Simulation summary

Compound & Symmetry & System & Method & Lowest Γ-point phonon frequency excluding acoustic modes (imaginary reported as negative) [cm^-1] \\
\hline
Ag$_{3}$VTe$_{4}$ & P-43m, no. 215 & +1% biaxial strain in the (110) plane & r2SCAN meta-GGA & 34.15 \\
M'-YTaO$_{4}$ & P2/c, no. 13 & +3% shear strain between [010] and [100] & HSE06 hybrid DFT & 115.0 \\
AgZr$_{2}$Sn & I4/mmm, no. 139 & - & MACE-MPA-0 (machine-learned potential) & 101.3 \\
Ti$_{2}$Pt$_{2}$Ni$_{2}$InAl & P-4m2, no. 115 & - & MACE-MPA-0 (machine-learned potential) & 67.09 \\